Computed values

With LDA, we obtain for polar orthorhombic (Pca21) Hf0.5Zr0.5O2 with Y on 6.25% of the cation sites and W on 3.12% of the cation sites (stress-free, one quasi-random Zr15Hf14Y2WO64 cell, single domain, axis 1 the long one and 3 along the polarization as counted from fluorite) (remark: not checked against measurements) a piezoelectric strain constant d33 of -3.1 pm/V, a piezoelectric strain constant d31 of -1.4 pm/V, a piezoelectric strain constant d32 of -2.3 pm/V, a piezoelectric strain constant d15 of -1.8 pm/V, a piezoelectric strain constant d24 of 8.5 pm/V and a thin-film piezoelectric coefficient d33,f along c, substrate-clamped of -4.41 pm/V.